crystal & system & theory & remark & Zn 2p3/2 binding energy shift relative to the substrate peak [eV] \\
\hline
fluorinated wurtzite ZnO(0001), with 5.6 bridging F per nm² & surface Zn atom (bonded to 3 O, and to O of the adsorbate; 1.2 Å below the adsorbate-free surface's top heavy atom; one of 2 alike) beside reacted acetic acid (split into C2H3O2 (on Zn) and H (on F)), coverage 0.92 per nm² & PBEsol ΔSCF on r2SCAN+rVV10 geometries & its lab check passed, but had no case like this; the slab has an unscreened polarization field; the slab's own field lowers the top's lines by roughly 0.2 eV against the substrate's; other products may be lower & 0.04 \\